Simulation summary

- 4H-SiC (P6_3mc, No. 186), Mg(Si)–H(i) center, 4H polytype, charge 0, spin 1/2, on the quasi-cubic site of Si, about C1 symmetry, nucleus: H with 1 C at 1.08 Å and 1 Mg at 1.75 Å, part of the defect, 3.04 Å from the atom with the most spin: DD-PBE0 on HSE06 geometries isotropic ¹H hyperfine coupling a -0.16 MHz, axial ¹H hyperfine coupling b (A∥ = a + 2b) 1.41 MHz, net spin on the atom (in its Voronoi cell) 0.004 electrons
- InGaZnO4 (P2/m), Zn on Ga's site next to interstitial H, Ga and Zn ordered in rows, charge +1, spin 1/2, about C1 symmetry, nucleus: Zn with 4 O at 1.93 to 1.99 Å, 2.48 Å from the atom with the most spin: r2SCAN on HSE06 geometries (remark: the isotropic part lacks core polarization) isotropic ⁶⁷Zn hyperfine coupling a -21.5 MHz, axial ⁶⁷Zn hyperfine coupling b (A∥ = a + 2b) 4.41 MHz
- reaction Ru(CH3)Cp(CO)2(g) + CH3CH2OH(g) → Ru(s) + CpH(g) + CH3CHO(g) + 2 CO(g) + CH4(g): ωB97M(2) with measured sublimation enthalpies (remark: the same calculation in ωB97M-V missed its lab check) reaction enthalpy at 298 K 1.50 eV
- Al(CH3CH(CH2)CH3)I adsorbed on Al-terminated γ-TiAl(110): optB88-vdW//rev-vdW-DF2 (remark: the same calculation in rev-vdW-DF2 missed its lab check; some starts fell apart, so it may be short-lived) formation energy (against Al(s), CH4(g), HI(g) and H2(g)) -0.15 eV
- a 4-atom Ir cluster on monolayer WS2, lowest form found, unreacted with the surface: PBEsol (remark: the same calculation in r2SCAN+rVV10 missed its lab check; rests on an intact structure that is metastable against reacting with the surface) energy to split into adsorbed clusters of 2 and 2 atoms 4.27 eV
- a stack of MoSe2, WSe2 and WSe2 (bottom to top) in AbA BcB CaC stacking, sites lettered from the bottom, anions in capitals, strained to a common lattice: LDA (remark: not checked against measurements; the LDA lacks long-range dispersion) interlayer binding energy (per interface) 12.54 meV/Å²
- surface decomposition of SiHBr3* to SiBr3* + H* on the Si termination of NbSi2(10-12): RPBE//rev-vdW-DF2 (remark: not checked against measurements) reaction energy (each species adsorbed separately) -0.81 eV
- reaction Ir(C2H4)2Cp(g) + 9 (CH3)2NNH2(g) → Ir(s) + 9 CH3NCH2(g) + 9 HCN(g) + 31/2 H2(g): ωB97M-V with measured sublimation enthalpies (remark: this method missed its lab check) reaction enthalpy at 298 K 11.52 eV
- diamond cubic Si (Fd-3m, No. 227), Ge(i), net spin 1 μB at charge +1 and 0 μB at charge 0, in a metastable form at charge +1: r²SCAN (remark: one charge is never the lowest (negative U); such energies were too low in their lab check) vertical emission energy if radiative (electron capture at charge +1) 0.33 eV, vertical photoionization energy (hole release from charge +1) 0.44 eV
- wurtzite Al0.83Sc0.17N with Lu on 4.17% of the cation sites, stress-free, one quasi-random Al38Sc8Lu2N48 cell, lowest unconstrained path found for polarization reversal in 48 formula units: PBEsol (remark: not checked against measurements) switching barrier 71.6 meV per formula unit
- amorphous In-Zn oxide (In:Zn = 5:1), Zn atom (bonded to 4 O; 3.99 Å from the defect) at an O vacancy holding one H (charge -1; as H on metal; the missing O was bonded to 3 In; nearest metals In at 1.9 Å, In at 2.0 Å, In at 2.4 Å, In at 2.7 Å and Zn at 4.0 Å): r²SCAN (remark: such values missed their lab check; a learned potential made the glass; the structure isn't a minimum in HSE06; it may ionize in a larger cell; metals trap two of the electrons, and in HSE06 such forms are almost never as stable as charge +1) quadrupole coupling C_Q of ⁶⁷Zn -18.6 MHz, field-gradient asymmetry η 0.47
- gas-phase dissociative electron attachment e⁻ + Ge(OH)(OtBu) → Ge(OH)⁻ + OtBu: PBE0-D3(BJ)//ωB97X-D3(BJ) (remark: not checked against measurements) thermochemical threshold energy at 0 K 3.21 eV
- Zn at the Σ5 (210)[001] symmetric tilt grain boundary in fcc Cu, one solute atom per 0.86 nm²: PBEsol (remark: only its sign in r2SCAN was checked against measurements) Rice-Wang change in the work of separation per solute atom (negative if embrittling) (solute at its most stable site on either fracture surface) -0.20 eV
- amorphous In-Ga-Zn oxide (In:Ga:Zn = 2:1:1), Zn atom (bonded to 4 O; 2.87 Å from the defect) at an O vacancy (charge +2; the missing O was bonded to 3 In and 1 Zn; nearest metals In at 2.2 Å, In at 2.2 Å, In at 2.4 Å, Zn at 2.9 Å and In at 3.6 Å): r²SCAN (remark: not checked against measurements; a learned potential made the glass; includes a lasting rearrangement of the glass; without the cell's charged background, about 0.2 eV higher per unit of positive charge; with the core hole its sign may differ) initial-state Zn 1s binding-energy shift (relative to its element's mean in the defect-free film) 0.36 eV, initial-state Zn 1s binding-energy shift (relative to the same atom without the defect) 0.47 eV
- In substituting for one Ta atom at a depth of 4.0 Å in Al-terminated Al3Ta(110): BEEF-vdW on rescaled rev-vdW-DF2 geometries (remark: the same calculation in rev-vdW-DF2 missed its lab check on pure metals) substitution energy (In taken from gaseous InH3 minus 3/2 H2, Ta returned to solid Ta) 0.70 eV
- reaction Ru(dmbd)(CO)3* → Ru(CH3C(CH)C(CH2)CH3)(CO)3* + H* on Ru/Si-terminated CsCl-type RuSi(110) precovered with 1.2 dmbd per nm², 1.7 nm² cell, dmbd: 2,3-dimethylbutadiene: harmonic transition-state theory on optB88-vdW//rev-vdW-DF2 (remark: the same calculation in rev-vdW-DF2 missed its lab check on clean surfaces' barriers; may be too fast, as any rise to the separated fragments isn't counted) log10 of the forward rate constant in s⁻¹ (200 °C) 1.0, log10 of the forward rate constant in s⁻¹ (300 °C) 3.1, log10 of the forward rate constant in s⁻¹ (400 °C) 4.5, log10 of the reaction probability per collision from the gas (300 °C, if the layer doesn't block it) -6.5
- pristine Rh(111), Mg atom (in C5H5Mg; bonded to 5 C, and to 3 Rh of the surface) of reacted MgCp2 (split into C5H5Mg (on Rh) and C5H5 (on Rh)), coverage 1.01 per nm²: PBEsol ΔSCF on r2SCAN+rVV10 geometries (remark: not checked against measurements; other products may be lower) core-level Mg 2p3/2 binding-energy shift (relative to Mg bonded to 10 C in gaseous MgCp2, after adding the adsorbate-free surface's work function) -1.83 eV
- dried a-SiO2 with strained, exposed Si sites and 1.4 free OH/nm², reaction SiCl4 → SiCl3* + Cl* (opening one of the surface's Si-O bonds), 1.45 nm² cell, gas at 10 Pa: transition-state theory on HSE06-D3(BJ)//r2SCAN+rVV10 (remark: r2SCAN+rVV10 missed its lab check on sticking probabilities; one patch of a glass that a learned potential made; the slab has a lower form) Arrhenius activation energy of the reaction from the adsorbed state (250 °C) 0.73 eV, log10 of the rate constant of the reaction from the adsorbed state in s⁻¹ (250 °C) 4.8, log10 of the reverse rate constant in s⁻¹ (250 °C) -1.8, log10 of the forward rate per site in s⁻¹, ignoring the reverse reaction (250 °C) -1.1
- Si dangling bond (backed by three N) with added H near the interface of SiO2 on Si3N4 (model 2), 2.3 Å into the amorphous Si3N4 from interface 1: r²SCAN (remark: one site in one model; shallow levels aren't counted; a lower structure may be missing) stable charge across the gap of amorphous Si3N4 0.00 e
- an isolated pair of neutral B and Ne atoms, lowest electronic state found, relative to the separate atoms: scalar-relativistic Hartree-Fock (remark: not checked against measurements) interaction energy (1.2 Å apart) 5.089 eV, interaction energy (1.3 Å apart) 3.818 eV, interaction energy (1.4 Å apart) 2.967 eV, interaction energy (1.5 Å apart) 2.341 eV, interaction energy (1.6 Å apart) 1.849 eV, interaction energy (1.8 Å apart) 1.122 eV
- cubic CeO2, Zn(Ce), with the pure elements as reservoirs: HSE06 (remark: a hybrid suits this metal reservoir poorly; not checked against measurements) formation energy with Fermi level at valence band top (charge 0) 10.74 eV, formation energy with Fermi level at valence band top (charge -2) 14.32 eV
- the aqueous cleavage of the Ga-N bond of [Ga(OH)3-NH2]⁻ (a cluster model of GaN in an alkali) by HCl, 3 further explicit waters, etchant at 1 mol/L, its parts already together, a path on which the metal first binds the new group: PBE0-D3(BJ)/SMD//B3LYP-D4 (remark: this method missed its lab check; includes the metal's uptake of water; the metal may hold too few waters) Gibbs energy of the reactant complex relative to the separated reactants (25 °C) -107.1 kJ/mol, Gibbs energy of the first transition state relative to the separated reactants (Ga-Cl forms, 25 °C) -96.3 kJ/mol, Gibbs energy of the intermediate relative to the separated reactants (with the bond whole and a new group other than water on the metal, 25 °C) -100.1 kJ/mol, Gibbs energy of the second transition state relative to the separated reactants (Ga-N breaks, 25 °C) -70.3 kJ/mol, Gibbs energy of the product complex relative to the separated reactants (25 °C) -90.9 kJ/mol
- HfOCl2 → HfOCl + Cl (gas phase): PBE0-D3(BJ)//ωB97X-D3(BJ) (remark: not checked against measurements) bond dissociation energy at 0 K 4.88 eV
- free-standing (011) slab of polar orthorhombic (Pca21) HfO2 with 8 cation layers, polar axis c, at -3% biaxial strain, bare: r2SCAN+rVV10 (remark: this method missed its lab check; it may have no barrier to the lower form; only metastable) change from the bulk in the spacing between cation layers 1 and 2 (counted from the polarization's positive face) 4.3 %, change from the bulk in the spacing between cation layers 2 and 3 (counted from the polarization's positive face) -0.6 %, change from the bulk in the spacing between cation layers 3 and 4 (counted from the polarization's positive face) -2.3 %, change from the bulk in the spacing between cation layers 4 and 5 (counted from the polarization's positive face) 2.5 %, change from the bulk in the spacing between cation layers 5 and 6 (counted from the polarization's positive face) -2.8 %, change from the bulk in the spacing between cation layers 6 and 7 (counted from the polarization's positive face) 8.5 %
- polar o-HfO2 with 50% of the cations replaced by Zr, stress-free, one quasi-random Hf16Zr16O64 cell, single domain, axis 1 the long one and 3 along the polarization as counted from fluorite: PBEsol (remark: not checked against measurements) piezoelectric constant e33 -1.44 C/m², piezoelectric constant e31 -1.54 C/m², piezoelectric constant e32 -1.58 C/m², piezoelectric constant e15 -0.24 C/m², piezoelectric constant e24 0.73 C/m²
- wurtzite GaN (P6_3mc, No. 186), Bi(Ga): HSE06 (remark: a further charge may be stable) highest stable charge 2 e, lowest stable charge 0.00 e
- gas-phase reaction Al(C2H5)2(dmap) → Al(C2H5)(dmap) + C2H5, dmap: 1-dimethylamino-2-propoxide: r2SCAN+rVV10//PBE0-D3(BJ) (remark: not checked against measurements) reaction enthalpy at 298 K 305.7 kJ/mol
- gaseous Ru(acac)2(CO)2⁺, doublet, cation of: bis(acetylacetonato)dicarbonylruthenium: ωB97X-D3(BJ) shortest Ru-O distance (center to ligand) 1.978 Å, longest Ru-O distance (center to ligand) 2.002 Å, Ru-C distance (center to ligand) 1.975 Å, C-Ru-C angle 89 degrees, smallest C-Ru-O angle 89 degrees, largest C-Ru-O angle 179 degrees
- non-crystalline In-Zn oxide of metal composition In:Zn = 2:1, In atom (bonded to 5 O; 2.07 Å from the defect) at an O vacancy (charge +2; the missing O was bonded to 3 In and 1 Zn; nearest metals In at 2.1 Å, In at 2.2 Å, Zn at 2.3 Å, In at 2.7 Å and Zn at 3.2 Å): HSE06 on r2SCAN geometries (remark: such values missed their lab check, which had only other elements; a learned potential made the glass; includes a lasting rearrangement of the glass; the sign means little, as η is near 1) quadrupole coupling C_Q of ¹¹⁵In -348 MHz
- gas-phase reaction ZnH(CF3) → Zn(CF3) + H: r2SCAN-D4//PBE0-D3(BJ) bond dissociation enthalpy at 298 K 320.2 kJ/mol
- gas-phase dissociative electron attachment e⁻ + ZnMe2(py) → ZnMe(py)⁻ (as loosely held pieces) + CH3, py: pyridine: ωB97M-V//ωB97X-D3(BJ) (remark: not checked against measurements) thermochemical threshold energy at 0 K 2.46 eV
- one Na atom on free-standing monolayer 1H-MoS2 with Re in place of one Mo, where it lands: r2SCAN+rVV10 Bader charge of Na 0.91 e, Hirshfeld moment of Na 0.00 μB, net spin moment 0 μB, shortest Na-S distance 2.74 Å